## aminated monoclinic HfO₂(001) (bridging NH₂: 3.8 nm⁻², bridging OH: 3.8 nm⁻²), surface Hf atom (bonded to 5 O and N, and to F of the adsorbate; 1.1 Å below the adsorbate-free surface's top heavy atom; one of 2 alike) beside reacted hexafluorobutadiene (split into C4F5 (on O) and F (on Hf)), adsorption density 0.95 nm⁻²
r2SCAN ΔSCF on r2SCAN+rVV10 geometries results
remark: its lab check passed, but had no case like this; the surface is metastable, as it has a lower form; other products may be lower; less sure for a transition metal in a compound
core-level Hf 4f7/2 binding-energy shift (relative to the substrate's own line): -0.20 eV
initial-state part of the Hf 4f7/2 shift (relative to the substrate's own line): -0.32 eV
final-state (screening) part of the Hf 4f7/2 shift (relative to the substrate's own line): 0.12 eV